First-principles data

- rhombohedral ordered In0.5Al0.5P0.5As0.5 in R3m, neutral In vacancy, 28 atoms/cell: GGA-PBE (remark: doubtful: the moment doesn't fit the electron count, so bands are partly filled on this k-mesh) total magnetic moment per cell 0.782 Bohr magnetons, largest on-site spin moment 0.222 Bohr magnetons
- orthorhombic Au2InSn in Pmn2_1, (100) face, film thickness 8.1 Å: r²SCAN (remark: doubtful) DOS near EF (about ±0.2 eV) 0.329 states/eV per atom